r2SCAN+rVV10 predicts that UTe2I2 [C2/m] has a volume of 38.7 Å^3/atom. r²SCAN predicts that trigonal BiB2O4(OH) [#144] has a volume of 9.6 Å^3/atom. r²SCAN gives trigonal TaMoCo4 [#164] a volume of 12.6 Å^3/atom. r²SCAN gives tetragonal MgHfZr2C [#123] a volume of 19.1 Å^3/atom. r2SCAN+U gives K3Co2O4 [C2/c] a volume of 16.3 Å^3/atom. r²SCAN predicts that orthorhombic Zr5CoPt2 [#55] has a volume of 19.8 Å^3/atom. r2SCAN+U gives Cu2NiGeO4 [P2/m] a volume of 10.8 Å^3/atom. r2SCAN+U gives CaCoF5 [Cm] a volume of 13.3 Å^3/atom. r2SCAN+rVV10 gives monoclinic Cs3Pr2TmS6 [#12] a volume of 30.2 Å^3/atom. r2SCAN+rVV10 gives orthorhombic CsRbSe3 [#36] a volume of 35.0 Å^3/atom. r²SCAN predicts that orthorhombic CaPd4 [#74] has a volume of 17.0 Å^3/atom. r²SCAN gives tetragonal BaCuZnGe2 [#119] a volume of 20.7 Å^3/atom.